Computed values

r²SCAN predicts that MgNiIn3 (P21/m) has an energy width ΔE of the hyperbolic window of 0.00 eV and a mean imaginary part of the interband dielectric function from 800 to 2500 nm of 53. r2SCAN+rVV10 shifted to the HSE06 gap predicts that C$_{20}$H$_{20}$MnN$_2$O$_8$ (P$\bar{1}$) has a long-wavelength limit of the optical refractive index n$_∞$ of 1.74, a clamped-ion dielectric permittivity ε(∞) of 3.03, a real part of the complex refractive index at 589 nm of 1.78, a birefringence in the long-wavelength limit of 0.248, a birefringence (λ = 589 nm) of 0.285 and a photon energy hν at the 1 per micron onset of direct absorption of 4.02 eV. r2SCAN+rVV10 predicts that Cs$_3$AcPu$_2$S$_6$ (C2/m) has a total magnetic moment per atom of 0.00 μ_B/atom. r2SCAN+rVV10 predicts that C$_{14}$H$_{18}$O$_2$ (P$\bar{1}$) has a C44 of 4.4 GPa, a C55 of 8.7 GPa, a C66 of 5.2 GPa, a C14 of 1.5 GPa, a C15 of 1.4 GPa and a C16 of 0.0 GPa. r²SCAN gives MnMoN$_2$ (P6$_3$/mmc) an unsigned quadrupole coupling constant (QCC) of Mo of 1.49 MHz, a highest nuclear quadrupole resonance frequency of molybdenum of 0.445 MHz, an electric field gradient V$_{zz}$ at N of -1.42 ×10²¹ V/m², a η of the EFG at N of 0.03, an unsigned quadrupole coupling constant (QCC) of N of 0.703 MHz and a highest nuclear quadrupole resonance frequency of nitrogen of 0.531 MHz. r2SCAN+rVV10 gives C17H15BrO4 (Pc) a formation energy relative to the convex hull of 222 meV per atom, a cohesive energy (E$_{coh}$) of 5.05 eV atom⁻¹ and a volumetric mass density of 1.65 g/cm^3. r2SCAN+rVV10 predicts that C$_{30}$H$_{26}$I$_2$N$_6$Pd (P$\bar{1}$) has a C 2p PDOS per atom integrated over occupied states of 2.8, a normalized first moment of the occupied C 2p projected density of states about the VBM of -5.08 eV, an I 5p PDOS per atom integrated over occupied states of 5.4 and a normalized first moment of the occupied I 5p projected density of states about the VBM of -1.02 eV. HSE06 predicts that Cs$_2$NaTiF$_6$ (C2/m) has a theoretical direct band gap of 3.24 eV. r²SCAN gives PdCu$_3$Au$_3$ (R$\bar{3}$) a density of states at the Fermi energy including spin-orbit interaction of 0.30 per eV per atom. r²SCAN gives Sc$_4$GaTeSe$_2$ (P2/m) a real part of the dielectric constant at a wavelength of 633 nm of 0.86 and an ε″(633 nm) of 11. r²SCAN gives La$_2$Zn$_3$ (Fdd2) a 450 nm reflectance of 61 %, a 550 nm reflectance of 66 %, a 633 nm reflectance of 65 % and a 650 nm reflectance of 65 %. r²SCAN gives La$_2$Au$_6$Al$_3$ (R$\bar{3}$c) a product of resistivity and electron mean free path along the least favourable axis of 31.4 ×10⁻¹⁶ Ω m². r2SCAN+rVV10 gives Cs$_2$Pu$_3$Br$_8$ (C2/m) a density of states at the Fermi energy including spin-orbit interaction of 0.43 per eV per atom. r2SCAN+rVV10 gives Ag3Ge4Te8 (C2/m) an Ag 4d PDOS per atom integrated over occupied states of 9.8, an occupied Ag 4d band centre relative to E$_F$ of -4.66 eV, a Ge 4s PDOS per atom integrated over occupied states of 1.7, an occupied Ge 4s band centre relative to E$_F$ of -7.90 eV, a Ge 4p PDOS per atom integrated over occupied states of 2.3 and a Te 5s PDOS per atom integrated over occupied states of 1.8. HSE06 predicts that K2HgZn2H6 (P-1) has a theoretical direct band gap of 4.05 eV, a bandgap calculated with spin–orbit coupling (SOC) of 3.48 eV and a theoretical lowest direct energy gap with spin–orbit effects of 3.92 eV. r2SCAN+rVV10 predicts that K$_4$Au$_2$SbP (Amm2) has a mean atoms-in-molecules (AIM) basin volume for K of 23.0 Å3, a mean atoms-in-molecules (AIM) basin volume for Au of 34.1 Å3, a mean atoms-in-molecules (AIM) basin volume for Sb of 46.0 Å3 and a mean atoms-in-molecules (AIM) basin volume for P of 36.4 Å3.